Task: estimate the Meep, on r2SCAN+D4 result for hexagonal Sb2Te.
Answer: wire-grid extinction ratio at 193 nm 8.9 dB and wire-grid transmittance at 193 nm 22 %

Q: What does Meep, on r2SCAN give for Y2CoRu3 in R-3m?
A: The wire-grid extinction ratio at 193 nm is 15.7 dB and the wire-grid transmittance at 193 nm is 31 %.

Task: estimate the Meep, on r2SCAN result for ThRhCd2 in Cmcm.
Answer: wire-grid extinction ratio at 193 nm 12.3 dB and wire-grid transmittance at 193 nm 27 %

Q: What does Meep, on r2SCAN+U with the gap of HSE06 give for NiSeO4 in Cmcm, no. 63?
A: The wire-grid extinction ratio at 193 nm is 17.8 dB and the wire-grid transmittance at 193 nm is 40 %.

Q: What does Meep, on PBEsol give for Ba2NiGa in R3m, no. 160 (gap: HSE06, wavelength: 193, period: 100, width: 30, height: 150)?
A: The wire-grid extinction ratio at 193 nm is 8.5 dB and the wire-grid transmittance at 193 nm is 21 %.

Q: What does Meep, on r2SCAN+U with the gap of HSE06 give for Ba2CuUO6 in I4/m, no. 87?
A: The wire-grid extinction ratio at 193 nm is 21.9 dB and the wire-grid transmittance at 193 nm is 34 %.

Task: estimate the Meep, on r2SCAN+U with the gap of HSE06 result for La2Cu2MgO6 in I4/mmm.
Answer: wire-grid extinction ratio at 193 nm 10.6 dB and wire-grid transmittance at 193 nm 49 %

Task: estimate the Meep, on r2SCAN with the gap of HSE06 result for NiInF6 in P-1, no. 2.
Answer: wire-grid extinction ratio at 193 nm 5.0 dB and wire-grid transmittance at 193 nm 67 %

Q: What does Meep, on r2SCAN+rVV10 give for Ba6SnO2 in C2/m, no. 12?
A: The wire-grid extinction ratio at 193 nm is 3.0 dB and the wire-grid transmittance at 193 nm is 20 %.

Task: estimate the Meep, on r2SCAN result for body-centered cubic As.
Answer: wire-grid extinction ratio at 193 nm 9.9 dB and wire-grid transmittance at 193 nm 29 %

Q: What does Meep, on r2SCAN+rVV10 give for AsTeS3 in P2_1/m, no. 11?
A: The wire-grid extinction ratio at 193 nm is 20.1 dB and the wire-grid transmittance at 193 nm is 27 %.

Task: estimate the Meep, on r2SCAN with the gap of HSE06 result for cubic Mg2Sn.
Answer: wire-grid extinction ratio at 193 nm 3.8 dB and wire-grid transmittance at 193 nm 28 %

Task: estimate the Meep, on r2SCAN with the gap of HSE06 result for chalcopyrite CuAlSe2.
Answer: wire-grid extinction ratio at 193 nm 59.6 dB and wire-grid transmittance at 193 nm 16 %

Q: What does Meep, on r2SCAN give for beta-Sn in I4_1/amd, no. 141?
A: The wire-grid extinction ratio at 193 nm is 4.9 dB and the wire-grid transmittance at 193 nm is 27 %.

Q: What does Meep, on r2SCAN give for CsCl-type ScZn (gap: HSE06, wavelength: 193, period: 100, width: 30, height: 150)?
A: The wire-grid extinction ratio at 193 nm is 19.1 dB and the wire-grid transmittance at 193 nm is 38 %.

Task: estimate the Meep, on r2SCAN result for Cr2AlB2 in Cmmm, no. 65.
Answer: wire-grid extinction ratio at 193 nm 27.6 dB and wire-grid transmittance at 193 nm 29 %